Calculations on the Fe-Pt-Co compound Fe2Pt3Co3 (P4mm) with MACE-MPA-0 (machine-learned potential) yield an average volume per atom of 13.3 A^3/atom.
With PET-OMAD-S (machine-learned potential), we obtain for ordered LaAl1.5In0.5 (Pmm2) (-1% (001) biaxial strain) an average volume per atom of 23.9 A^3/atom.
Calculations on SnGeO4 (I-4m2) (-1.2% uniaxial strain along [001]) with PET-OMAD-S (machine-learned potential) yield an average volume per atom of 12.1 A^3/atom.
With r2SCAN, we obtain for HfSnSi2O8 (Immm) an average volume per atom of 10.0 A^3/atom.